Cs₃MoS₃ (space group C2/m, #12) | r2SCAN+rVV10 | mean atoms-in-molecules (AIM) basin volume for Cs: 38.3 Å³ | mean atoms-in-molecules (AIM) basin volume for Mo: 17.3 Å³ | mean atoms-in-molecules (AIM) basin volume for S: 36.1 Å³
Fr₅RbH₆ (space group C2/m, #12) | r2SCAN+rVV10 shifted to the HSE06 gap | refractive index n (λ → ∞): 1.78 | high-frequency dielectric constant: 3.18 | index of refraction at 589 nm: 1.86 | birefringence Δn at long wavelengths: 0.001 | birefringence at 589 nm: 0.001 | reciprocal dispersive power: 10
Sc3ZnIn (space group Cmcm) | r2SCAN | EFG tensor eigenvalue Vzz for Zn: -1.81 ×10²¹ V/m² | EFG asymmetry parameter η at the Zn site: 0.05 | magnitude of the Zn quadrupole coupling constant: 5.33 MHz | highest Zn NQR frequency: 1.60 MHz | EFG tensor eigenvalue Vzz for In: -1.11 ×10²¹ V/m² | EFG asymmetry parameter η at the In site: 0.29
sillenite Bi₂₅FeO₄₀ (space group P23, #195) | r2SCAN+U | saturation magnetisation μ_0M_s: 0.054 T
PdPt5 (space group P4/mmm) | r2SCAN | mean atoms-in-molecules (AIM) basin volume for Pd: 13.9 Å³ | mean atoms-in-molecules (AIM) basin volume for Pt: 15.5 Å³
Ca₃Rh₂Ga₉ (space group Immm, #71) | r2SCAN | absorptive part of the interband relative permittivity at 3 eV: 15 | absorptive part of the interband relative permittivity at 5 eV: 7.9
Ni₃S₈ (space group R3̄, #148) | r2SCAN | V/N: 16.2 Å^3/atom
Cs₂HfIBr₅ (space group I4mm, #107) | r2SCAN+rVV10 | magnitude of the Hf quadrupole coupling constant: 366 MHz | highest Hf NQR frequency: 78.3 MHz | EFG tensor eigenvalue Vzz for I: 21.8 ×10²¹ V/m² | EFG asymmetry parameter η at the I site: 0.00 | magnitude of the I quadrupole coupling constant: 363 MHz | highest I NQR frequency: 109 MHz
SrAu₂In₆ (space group P4/mmm, #123) | r2SCAN | product of resistivity and electron mean free path along the least favourable axis: 26.5 ×10⁻¹⁶ Ω m²
ScZrTe3 (space group C2/m) | HSE06 | theoretical energy gap including spin-orbit interaction: 0.00 eV
V₂Ru₅Rh (space group I4/mmm, #139) | r2SCAN | real dielectric function ε1(633 nm): -7.4 | absorptive part ε2 of the complex permittivity for 633 nm light: 45
Ga2SnI8 (space group C2/m) | r2SCAN+rVV10 | theoretical lowest direct bandgap including spin-orbit interaction: 2.19 eV
SrLaPd₂Sb₂ (space group P6₃/mmc, #194), antimony-121 Mössbauer spectra | r2SCAN+rVV10 | Sb Mössbauer isomer shift with respect to InSb: 1.83 mm/s | Sb quadrupole interaction eQV_zz: 5.74 mm/s | EFG tensor eigenvalue Vzz for Sb: -13.1 ×10²¹ V/m² | EFG asymmetry parameter η at the Sb site: 0.00
Hf₂Fe₃Si (space group P6₃/mmc, #194) | r2SCAN | E_f: -0.48 eV per atom
NiAl₆ (space group Cmcm, #63) | r2SCAN | product of resistivity and electron mean free path along the least favourable axis: 13.9 ×10⁻¹⁶ Ω m²
LiBa₂AlO₄ (space group P2₁/m, #11) | r2SCAN | V/N: 15.3 Å^3/atom
Na2CuP4O12 (space group C2/c) | r2SCAN | me* along b: 16 m₀ | electron effective mass me* along the a direction: 31 m₀
Y₃In₅ (space group Cmcm, #63) | r2SCAN | 4d-projected electron count per Y site in the occupied bands: 2.1 | band center ε_4d − EF of occupied Y states: -1.81 eV | 5s-projected electron count per In site in the occupied bands: 1.1 | band center ε_5s − EF of occupied In states: -5.60 eV | 5p-projected electron count per In site in the occupied bands: 2.1 | band center ε_5p − EF of occupied In states: -2.53 eV
AuGaSn (space group F4̄3m, #216) | r2SCAN | intensity reflection coefficient at 450 nm: 73 % | intensity reflection coefficient at 550 nm: 78 % | intensity reflection coefficient at 633 nm: 74 % | intensity reflection coefficient at 650 nm: 73 %
SrPd3Sn (space group Imma), 119Sn Mössbauer spectrum | r2SCAN | isomeric shift of Sn referred to CaSnO₃ or SnO₂: 1.72 mm/s | QS(Sn): 1.69 mm/s | EFG tensor eigenvalue Vzz for Sn: -20.2 ×10²¹ V/m² | EFG asymmetry parameter η at the Sn site: 0.24
CaTc₂O₈ (space group P3̄m1, #164) | r2SCAN+SOC | valence-band spin splitting Δv: 0.00 meV | α (VB spin splitting): 0.00 eV Å | spin-splitting energy ΔE (CB): 0.00 meV | SOC-induced spin-splitting parameter α (conduction band): 0.00 eV Å
RuPt₆Zn (space group P4/mmm, #123) | r2SCAN | product of resistivity and electron mean free path along the least favourable axis: 11.1 ×10⁻¹⁶ Ω m² | transport spin polarization: 28 %
RbSr₂SbO₅ (space group Immm, #71) | r2SCAN | average Bader charge of Rb: 0.83 e | average Bader charge of Sr: 1.59 e | average Bader charge of Sb: 3.00 e | average Bader charge of O: -1.40 e
Nb3AsTe3 (space group P63/m) | r2SCAN | absorptive part of the interband relative permittivity at 0.5 eV: 32 | absorptive part of the interband relative permittivity at 0.75 eV: 24 | absorptive part of the interband relative permittivity at 1 eV: 19 | absorptive part of the interband relative permittivity at 1.25 eV: 21 | absorptive part of the interband relative permittivity at 1.5 eV: 21 | absorptive part of the interband relative permittivity at 2 eV: 11